Computed values

## a-InGaZnO4 cooled at a rate of 3 × 10¹² K/s, O atom (bonded to 4 In at 2.05 to 2.29 Å), defect-free, quenched sample 4
HSE06 on r2SCAN geometries results
remark: such values missed their lab check; a learned potential made the glass
¹⁷O quadrupolar coupling constant C_Q: -1.72 MHz